DFT results

formula & symmetry & system & theory & change in relaxed work of separation per H atom (bulk-to-surface segregation energy, negative if embrittling) [eV] & relative change in relaxed cleavage energy compared with the pristine crystal [%] \\
\hline
Cu & Fm$\bar{3}$m & cleavage along a (110) plane decorated with H interstitials, Γ_H = 2.77 nm⁻² (1 per 4 primitive 2D cells), cell charge q = 0, cleaved between atomic planes spaced by 1.26 Å & PBEsol on rescaled r2SCAN geometries & -0.55 & -6.4 \\
Al & Fm$\bar{3}$m & cleavage along a (111) plane decorated with H interstitials, Γ_H = 3.63 nm⁻² (1 per 4 primitive 2D cells), cell charge q = 0, cleaved between atomic planes spaced by 2.30 Å & r2SCAN+rVV10 on r2SCAN geometries & -0.62 & -16.4 \\